Ni3Fe (R-3m), at 6 GPa
functional: GGA-PBEsol
average DOS within approximately ±0.2 eV of the Fermi level: 1.214 states/eV per atom
average Fermi velocity: 2.707 10⁵ m/s
near-E_F spin polarization: -59.46 %
highest spin magnetic moment among all atomic sites: 2.281 μ_B
observed: Ni3Fe (Cu3Au type, Pm-3m) at ambient pressure: ordered moment 2.99 μB (for Fe, ordered state)

Co2NiCu2Al5 (P4mm), +0.75% biaxial strain in the (001) plane
functional: GGA-PBEsol
average DOS within approximately ±0.2 eV of the Fermi level: 0.371 states/eV per atom
near-E_F spin polarization: 11.31 %
highest spin magnetic moment among all atomic sites: 0.444 μ_B
strain energy: 0.883 meV atom⁻¹
average in-plane stress (tensile positive): 1.544 GPa

AgCu2Ge (Pm)
functional: GGA-PBE
average DOS within approximately ±0.2 eV of the Fermi level: 0.283 states/eV per atom

NbMoSe2Te2 (P-6m2), +2% biaxial strain in the (0001) plane
functional: LDA
average DOS within approximately ±0.2 eV of the Fermi level: 0.562 states/eV per atom

FeCoSi4 (R-3m), +2.4% uniaxial strain along [1-100]
functional: GGA-PBE
average DOS within approximately ±0.2 eV of the Fermi level: 0.595 states/eV per atom

Zr6PtGa2 (P-62m)
functional: GGA-PBEsol
average DOS within approximately ±0.2 eV of the Fermi level: 1.041 states/eV per atom

CoAu3AgCd3 (P4mm), -2.4% uniaxial strain along [001], other dimensions held
functional: GGA-PBE
average DOS within approximately ±0.2 eV of the Fermi level: 0.552 states/eV per atom
near-E_F spin polarization: -47.11 %
highest spin magnetic moment among all atomic sites: 1.450 μ_B
strain energy: 4.273 meV atom⁻¹
tension-positive uniaxial stress: -3.060 GPa

ZrNbSi2 (Pmmm), at 7.5 GPa
functional: GGA-PBEsol
average DOS within approximately ±0.2 eV of the Fermi level: 0.544 states/eV per atom

Pt3NiGeSi3 (Pm), at 8 GPa
functional: GGA-PBE
average DOS within approximately ±0.2 eV of the Fermi level: 0.258 states/eV per atom

TiGa (P4/nmm)
functional: LDA
average DOS within approximately ±0.2 eV of the Fermi level: 0.953 states/eV per atom
average Fermi velocity: 2.612 10⁵ m/s

Cd5Ga3 (Pmmm), +1% biaxial strain in the (010) plane
functional: vdW-DF-C09
remark: doubtful
average DOS within approximately ±0.2 eV of the Fermi level: 0.333 states/eV per atom

Pd2CuPb (P-6m2), at 4 GPa
functional: WC
average DOS within approximately ±0.2 eV of the Fermi level: 0.565 states/eV per atom

Ba2SbTaO6 (P4/mmm), at 8 GPa
functional: r²SCAN
remark: doubtful
average DOS within approximately ±0.2 eV of the Fermi level: 0.134 states/eV per atom

Bi2FeNiO6 (R3), +0.75% uniaxial strain along [0001]
functional: GGA-PBEsol
average DOS within approximately ±0.2 eV of the Fermi level: 0.489 states/eV per atom
near-E_F spin polarization: -97.09 %
highest spin magnetic moment among all atomic sites: 1.973 μ_B
strain energy: 0.172 meV atom⁻¹
tension-positive uniaxial stress: 0.872 GPa

Bi2TiAlO6 (Amm2)
functional: GGA-PBE
average DOS within approximately ±0.2 eV of the Fermi level: 0.345 states/eV per atom
near-E_F spin polarization: 42.55 %
highest spin magnetic moment among all atomic sites: 0.372 μ_B

FeI2, two-dimensional crystal
functional: r²SCAN
average DOS within approximately ±0.2 eV of the Fermi level: 0.959 states/eV per atom
near-E_F spin polarization: -100 %
mean 2D Young's modulus: 55.68 N/m
highest spin magnetic moment among all atomic sites: 3.519 μ_B